DFT results

When a surface Ti atom (bonded to 5 O, and to S of the adsorbate; 2.6 Å below the adsorbate-free surface's top heavy atom) beside intact adsorbed EtSH on chlorinated rutile TiO2(110), with 2.6 terminal Cl and 2.6 bridging Cl per nm² (adsorbed at an areal density of 0.87/nm²) is calculated with r2SCAN ΔSCF on r2SCAN+rVV10 geometries (remark: its lab check passed, but had no case like this; the substrate's Ti line converged slowly; less sure, as electrons probably drifted into a level that the hole pulls down; less sure for a transition metal in a compound), the core-level Ti 2p3/2 binding-energy shift (relative to the substrate's own line) is -0.12 eV and the final-state (screening) part of the Ti 2p3/2 shift (relative to the substrate's own line) is -0.02 eV.
We ran r2SCAN ΔSCF on r2SCAN+rVV10 geometries on a surface Ti atom (bonded to 5 N, and to Si of the adsorbate; level with the adsorbate-free surface's top heavy atom) beside the adsorbed product of the step SiH(NMe2)3 → SiH(NMe2)2* + NMe2* on pristine TiN (100) facet (adsorbed at an areal density of 0.86/nm²) (remark: its lab check passed, but had no case like this; the program warned about the relaxation's electronic state; the product may have lower forms) and found that its core-level Ti 2p3/2 binding-energy shift (relative to the substrate's own line) is 0.05 eV, its initial-state part of the Ti 2p3/2 shift (relative to the substrate's own line) is 0.00 eV and its final-state (screening) part of the Ti 2p3/2 shift (relative to the substrate's own line) is 0.05 eV.
When a Ti atom (bonded to 4 N, and to 2 Si of the surface) of intact adsorbed Ti(NMe2)4 on clean (001)-oriented C54 TiSi2 surface (adsorbed at an areal density of 0.64/nm²) is calculated with PBEsol ΔSCF on r2SCAN+rVV10 geometries (remark: not checked against measurements; the thin slab distorts; the surface is metastable, as it has a lower form; partly dissociated, with a bond stretched by over 18%; less sure for a transition metal in a compound), the core-level Ti 2p3/2 binding-energy shift (relative to Ti bonded to 4 N in gaseous Ti(NMe2)4, after adding the adsorbate-free surface's work function) is -1.53 eV.